Computed values

Within GGA-PBEsol, the band of the rock of CH3 bonded to C (mixed with the rock of CH3 bonded to N; the higher in wavenumber of 2 such; 2 modes per cell) at the reacting site after the step N-H* + Hf(NEtMe)4 → N-Hf(NEtMe)3* + HNEtMe on AlN(10-10), with one NH2 on each top Al and one H on each top N (0.9 nm² cell) (remark: the product may have lower forms) is found to have an intensity-weighted band center in the harmonic approximation of 1051 1/cm.
the aqueous reaction Si(OH)F₂-NHSiH₃ + H₂F₃⁻ (Si–N scission, SiN_x cluster model) (extra explicit waters: 3, etchant: 1 M, mechanism: associative) was studied in B3LYP-D4/C-PCM (remark: this method missed its lab check; ωB97M-V's Si-N barriers are far below those from measured etch rates), where its free energy rise between the two structures that determine the ωB97M-V barrier (25 °C) equals 32.8 kJ/mol.